Formula & Symmetry & System & Method & Remark & Result & observed \\
\hline
GeSb4Se8Sn & - & sheet & rSCAN & - & calculated E_LUMO − E_HOMO 0.193 eV & - \\
MoTaW & Fmm2 & (110) surface, 5.3-Å-thick slab & RPBE & doubtful: it includes the strain energy of another functional's geometry & surface formation energy 3.12 J m-2 & - \\
beta-Si3N4 & P63/m & - & MS2 & - & calculated band gap 4.73 eV & Si3N4 (amorphous): band gap = 5.0 eV (298 K) \\
ordered Sn0.5Si0.5O2 & Cmmm & - & PBEsol & - & a 6.276 Å; b 6.437 Å; c lattice constant 2.956 Å; mass per unit volume 5.862 g cm⁻³; mean nearest-neighbour distance 1.839 Å; average distance from Si to its 6 nearest neighbors 1.831 Å & - \\
CdMnTe2 & Pmn21 & - & PBE & not the ground state & incompressibility 39 GPa & Cd0.5Mn0.5Te (alloy, zincblende, F-43m): bulk modulus = 40 GPa (ultrasonic) \\
Mg4AsCl5 & P-62m & - & PET-OMAD-S+D3(BJ) (machine-learned potential) & - & Hill shear modulus 12.02 GPa; modulus of elasticity (Hill average) 32.66 GPa; C11 50.87 GPa; C12 43.35 GPa; C13 14.11 GPa; C33 104.3 GPa & - \\
Co2PtSi6 & Immm & (001) surface, 17.1-Å-thick slab & PET-OMat-S (machine-learned potential) & - & surface formation energy 1.63 J m-2 & - \\
ordered LiSe0.75S0.25 & P3m1 & - & PBE0@PBE & - & calculated band gap 1.84 eV & - \\
TaW & Cmmm & - & PBE & - & near-Fermi-level density of states (DOS, window half-width ≈ 0.4 eV) 0.732 states/eV per atom & - \\
CNZr2 & R-3m & sulfur on the nitrogen site (S_{N}), on 1 of 7 sublattice sites & LDA & doubtful: it includes the strain energy of another functional's geometry & substitution energy 1.89 eV & - \\
Cl12Cs4GeSn & R-3m & - & LDA & doubtful: it includes the strain energy of another functional's geometry & E_f -1.70 eV per atom & - \\
GaAlNAs & P3m1 & (11-20) surface, 5.3 Å film & LDA & doubtful: it includes the strain energy of another functional's geometry & surface formation energy 0.66 J m-2 & - \\
InCu2Sb & P-6m2 & (11-20) surface, 10.5 Å film & AM05 & - & surface formation energy 1.01 J m-2 & - \\
CoCuSi4 & R-3m & - & r²SCAN & - & calculated band gap 0.00 eV & - \\
C3Ta2V & I4/mmm & neutral tantalum vacancy defect (Va_{Ta}), simulation box of 30 atoms & LAK & - & near-Fermi-level density of states (DOS, window half-width ≈ 0.4 eV) 0.347 states/eV per atom & - \\
KTiPBr & R3m & (11-20) surface, 5.7 Å film & PBEsol & doubtful: the cells may differ in a second way, such as a distortion that only some of them made, so their differences needn't come from the stated change & maximum site-projected spin moment 0.328 μ_B & - \\